Computed values

- Ag2AsS2 (space group C2/m): r²SCAN imaginary part of the interband dielectric function at 0.5 eV 3.2, imaginary part of the interband dielectric function at 0.75 eV 1.9, imaginary part of the interband dielectric function at 1 eV 2.3, imaginary part of the interband dielectric function at 1.25 eV 5.0, imaginary part of the interband dielectric function at 1.5 eV 5.1, imaginary part of the interband dielectric function at 2 eV 3.3
- Cs₂K₃TlCl₆ (space group No. 12): r2SCAN+rVV10 per-atom electron population of the occupied Tl(6p) states 0.7, per-atom electron population of the occupied Cl(3p) states 5.7, chlorine 3p band centre (filled states only, valence band top at zero) -1.08 eV
- Hf₂Zr₂Ni₂In₅ (space group No. 10): r²SCAN formation energy -0.4 eV per atom
- Mo3RuBe8 (space group P3m1): r²SCAN C_abs/V of a small sphere in water (400–700 nm) 10 μm²/μm³, C_abs/V of a small sphere in water (700–1350 nm) 3.9 μm²/μm³
- CaScOsO₆ (space group No. 163): r²SCAN worst-axis resistivity scaling figure of merit ρ0 × λ 168 ×10⁻¹⁶ Ω m², charge-current spin polarization Pj 100 %
- lead zirconate (space group No. 74): r2SCAN shifted to the HSE06 gap + SOC photon energy at which the direct absorption coefficient reaches 1 μm⁻¹ 3.04 eV, calculated absorption onset relative to the band gap 0.23 eV, photon energy at which the direct absorption coefficient reaches 10 μm⁻¹ 4.02 eV, α_direct at λ = 589 nm 0.00 per μm, photovoltaic efficiency limit of a 0.5 μm film from direct optical transitions 3.7 %
- LaAg5Se4 (space group Immm): HSE calculated smallest direct gap 0.43 eV, calculated band gap with SOC 0.40 eV, calculated minimum direct band gap with spin-orbit coupling 0.40 eV
- NaCuHfTe₂S (space group No. 63): r²SCAN atomic volume 24 Å³ per atom
- strontium cobaltite (space group No. 166): r2SCAN+U spectral reflectance R(λ) at 450 nm 42 %, spectral reflectance R(λ) at 550 nm 52 %, spectral reflectance R(λ) at 633 nm 51 %, spectral reflectance R(λ) at 650 nm 51 %
- CuCrZrS4 (space group Cm): r²SCAN Vzz(Cu) -3.13 ×10²¹ V/m², asymmetry parameter η of the Cu EFG tensor 0.07, magnitude of the Cu quadrupole coupling constant 16.7 MHz, highest Cu NQR frequency 8.34 MHz, Vzz(Cr) -2.07 ×10²¹ V/m², asymmetry parameter η of the Cr EFG tensor 0.30
- Y₁₀Ge₃Sb₃ (space group No. 189): r²SCAN imaginary part of the interband dielectric function at 3 eV 12, imaginary part of the interband dielectric function at 5 eV 11
- BaCaBiH (space group No. 129): r2SCAN+rVV10 in-plane electron effective mass m*ab 0.66 m_e, electron effective mass along the c axis 0.44 m_e